Computed values

At the DFT-PBE level, the Si_Ge (q = 0) defect (site 2 of 5) in orthorhombic ordered Si0.125Ge0.875 in Amm2 (calculated in a cell of 32 atoms) shows an average outward displacement of the defect's nearest neighbors of -0.043 Å and a largest displacement of a host atom of 0.046 Å.

At the PBE+D3(BJ) level, the I_Br (q = 0) defect in trigonal ordered SnBr0.5I1.5 in P3m1 (calculated in a cell of 24 atoms) shows an average outward displacement of the defect's nearest neighbors of 0.068 Å and a largest displacement of a host atom of 0.111 Å.

According to DFT (r2SCAN), the V_B (q = 0) defect in AlB2-type HfB2 in P6/mmm (calculated in a cell of 24 atoms) has an average outward displacement of the defect's nearest neighbors of 0.041 Å and a largest displacement of a host atom of 0.041 Å.

According to DFT-PBEsol, the Te_In (q = 0) defect in rocksalt InTe (calculated in a cell of 32 atoms) has an average outward displacement of the defect's nearest neighbors of 0.092 Å and a largest displacement of a host atom of 0.092 Å.

According to DFT-PBEsol, the Ga_Al (q = 0) defect in tetragonal gallium aluminum nitride Ga2AlN3 in I-4m2 (calculated in a cell of 30 atoms) has an average outward displacement of the defect's nearest neighbors of 0.048 Å and a largest displacement of a host atom of 0.048 Å.

According to DFT-PBE, the V_Hf (q = 0) defect in trigonal hafnium titanium nitride HfTi2N3 in P-3m1 (calculated in a cell of 24 atoms) has an average outward displacement of the defect's nearest neighbors of 0.071 Å and a largest displacement of a host atom of 0.106 Å.

According to DFT-PBEsol, a neutral Ni vacancy in IrCoNiAl3 in P4mm (24-atom cell) has an average outward displacement of the defect's nearest neighbors of -0.025 Å and a largest displacement of a host atom of 0.072 Å.

At the PBE+D3(BJ) level, a neutral Ge-on-C antisite in Ge2CO2 in I-4m2 (under -0.5% of biaxial strain in the (001) plane (on the ordered crystal's own axes), 25-atom cell) shows an average outward displacement of the defect's nearest neighbors of 0.321 Å and a largest displacement of a host atom of 0.330 Å.

At the DFT (LDA) level, the V_Ti (q = 0) defect in hexagonal titanium molybdenum aluminum carbide TiMoAlC in P-6m2 (calculated in a cell of 32 atoms) shows an average outward displacement of the defect's nearest neighbors of -0.016 Å and a largest displacement of a host atom of 0.102 Å.

According to DFT-PBEsol, the V_C (q = 0) defect (site 1 of 5) in monoclinic ordered Sn0.2Si0.8C in Cm (calculated in a cell of 30 atoms) has an average outward displacement of the defect's nearest neighbors of 0.000 Å and a largest displacement of a host atom of 0.115 Å.

According to DFT-PBEsol, the V_As (q = 0) defect (site 2 of 2) in monoclinic ordered InP0.2As0.4Sb0.4 in Cm (calculated in a cell of 30 atoms) has an average outward displacement of the defect's nearest neighbors of -0.379 Å and a largest displacement of a host atom of 1.108 Å.

At the DFT-PBEsol level, a neutral Mo vacancy (site 2 of 2) in MoN in P63/mmc (32-atom cell) shows an average outward displacement of the defect's nearest neighbors of 0.004 Å and a largest displacement of a host atom of 0.090 Å.

According to DFT (r2SCAN), the V_Cs (q = 0) defect in rocksalt CsCl (calculated in a cell of 32 atoms) has an average outward displacement of the defect's nearest neighbors of 0.164 Å and a largest displacement of a host atom of 0.164 Å.

According to DFT-PBEsol, the Hf_Ti (q = 0) defect in tetragonal Ti2HfCN2 in I4/mmm (calculated in a cell of 30 atoms) has an average outward displacement of the defect's nearest neighbors of 0.036 Å and a largest displacement of a host atom of 0.059 Å.

At the DFT-PBEsol level, the V_Zn (q = 0) defect in tetragonal ordered Zn0.4Cd0.6S0.8Te0.2 in I-4m2 (calculated in a cell of 30 atoms) shows an average outward displacement of the defect's nearest neighbors of 0.028 Å and a largest displacement of a host atom of 0.271 Å.

According to DFT-PBEsol, the V_C (q = 0) defect in hexagonal tantalum molybdenum carbide TaMoC2 in P-6m2 (calculated in a cell of 36 atoms) has an average outward displacement of the defect's nearest neighbors of 0.033 Å and a largest displacement of a host atom of 0.036 Å.

According to DFT-PBEsol, the V_Ge (q = 0) defect (site 3 of 3) in hexagonal ordered Si0.25Ge0.75 in P-6m2 (calculated in a cell of 32 atoms) has an average outward displacement of the defect's nearest neighbors of -0.323 Å and a largest displacement of a host atom of 0.351 Å.

According to DFT (LDA), a neutral N vacancy (site 3 of 8) in InGa7N8 in P3m1 (48-atom cell) has an average outward displacement of the defect's nearest neighbors of -0.058 Å and a largest displacement of a host atom of 0.117 Å.

At the DFT-PBE level, the V_Al (q = 0) defect in tetragonal AlBN2 in P-4m2 (calculated in a cell of 32 atoms) shows an average outward displacement of the defect's nearest neighbors of 0.044 Å and a largest displacement of a host atom of 0.202 Å.

According to DFT-PBEsol, a neutral Zn-on-Ni antisite in beta1-NiZn in P4/mmm (32-atom cell) has an average outward displacement of the defect's nearest neighbors of 0.026 Å and a largest displacement of a host atom of 0.059 Å.

At the DFT (r2SCAN) level, the V_As (q = 0) defect in chalcopyrite ZnGeAs2 (calculated in a cell of 32 atoms) shows an average outward displacement of the defect's nearest neighbors of 0.040 Å and a largest displacement of a host atom of 0.415 Å.

According to DFT-PBE, the Ru_Si (q = 0) defect in FeSi-type RuSi (calculated in a cell of 32 atoms) has an average outward displacement of the defect's nearest neighbors of -0.006 Å and a largest displacement of a host atom of 0.281 Å.

At the DFT (r2SCAN) level, a neutral vanadium antisite on the hafnium site in orthorhombic hafnium vanadium oxide HfVO4 in Pmn21 (calculated in a cell of 24 atoms) shows an average outward displacement of the defect's nearest neighbors of -0.085 Å and a largest displacement of a host atom of 0.232 Å.

According to DFT-PBE, the Ga_Sc (q = 0) defect in rhombohedral ordered Sc0.5Ga0.5N in R-3m (28-atom supercell under +1% (0001) biaxial strain ({111} of the parent cubic lattice)) has an average outward displacement of the defect's nearest neighbors of -0.050 Å and a largest displacement of a host atom of 0.063 Å.

At the DFT-PBEsol level, the V_Ti (q = 0) defect (site 3 of 3) in orthorhombic Ti3TaAl8 intermetallic in Imm2 (calculated in a cell of 24 atoms) shows an average outward displacement of the defect's nearest neighbors of -0.021 Å and a largest displacement of a host atom of 0.061 Å.

At the DFT-PBEsol level, the V_Zn (q = 0) defect in rhombohedral ordered Cd0.5Zn0.5O in R3m (calculated in a cell of 28 atoms) shows an average outward displacement of the defect's nearest neighbors of 0.386 Å and a largest displacement of a host atom of 0.435 Å.

At the DFT-PBEsol level, the Mg_Lu (q = 0) defect in tetragonal MgLuIn3Ga3 intermetallic in P-4m2 (calculated in a cell of 32 atoms) shows an average outward displacement of the defect's nearest neighbors of -0.032 Å and a largest displacement of a host atom of 0.056 Å.

At the DFT-PBEsol level, the Mg_Si (q = 0) defect in antifluorite Mg2Si (calculated in a cell of 24 atoms) shows an average outward displacement of the defect's nearest neighbors of 0.094 Å and a largest displacement of a host atom of 0.094 Å.

According to DFT-PBE, a neutral Al vacancy in RhCoAl2 in P4/mmm (32-atom cell) has an average outward displacement of the defect's nearest neighbors of -0.017 Å and a largest displacement of a host atom of 0.073 Å.

According to DFT (LDA), the V_Mg (q = 0) defect (next to 8 Mg and 4 Sn) in hexagonal Mg2Sn intermetallic in P-62m (calculated in a cell of 36 atoms) has an average outward displacement of the defect's nearest neighbors of -0.052 Å and a largest displacement of a host atom of 0.203 Å.

According to DFT (r2SCAN), the V_Nb (q = 0) defect (site 2 of 2) in trigonal hafnium tantalum niobium nitride HfTaNb2N4 in P3m1 (calculated in a cell of 32 atoms) has an average outward displacement of the defect's nearest neighbors of 0.061 Å and a largest displacement of a host atom of 0.083 Å.

At the DFT-PBE level, the V_N (q = 0) defect (site 1 of 2) in rhombohedral Hf5CN4 in R-3m (calculated in a cell of 30 atoms) shows an average outward displacement of the defect's nearest neighbors of 0.053 Å and a largest displacement of a host atom of 0.075 Å.